Calculated properties

r2SCAN run on Ca₄Al₆CrO₁₆ (I4̄, No. 82) finished: computed band gap = 3.00 eV